Computed values

PbTm₂S₄ (Pnma); r2SCAN meta-GGA; volume per atom 23.8 Å3/atom